Calculated properties

formula  symmetry  system  method  remark  result
post-perovskite magnesium metagermanate  -  molybdenum on the germanium site, 1/6 substitution  PBEsol  doubtful: differences from other cells or methods may come from unequal k-meshes, smearings or other settings  largest atomic spin magnetic moment 1.111 μB
KGeVCl$_{6}$(11$\bar{2}$0) surface  P312  9.8 Å thick  r²SCAN+rVV10  doubtful: the result may have an error that comes from the set-up or the analysis  largest atomic spin magnetic moment 1.821 μB
cesium potassium gold arsenide Cs$_{3}$K$_{2}$AuAs$_{2}$  R$\bar{3}$m  neutral gold on the arsenic site, 32-atom host supercell  HSEsol+SOC  -  theoretical energy of the lowest unoccupied state relative to the highest occupied state 0.608 eV
MoW$_{8}$Ir$_{3}$Pt$_{3}$Al$_{9}$  P1  -  HSE06  doubtful: the cell isn't fully relaxed  volume per atom 15 Å³/atom